DFT results

| Formula | Space group | Case | Method | Remark | Core-level Hf 4f binding-energy shift (relative to the perfect crystal) [eV] |
|---|---|---|---|---|---|
| monoclinic HfO2 | P21/c | Ni(i) center, charge +2, atom: Hf with 7 O at 2.04 to 2.20 Å, 3.0 Å from the defect | HSE06 ΔSCF on r2SCAN geometries | such values missed their lab check, which had only other elements; the frozen core may make Hf's shifts 10 to 20% too large | 0.63 |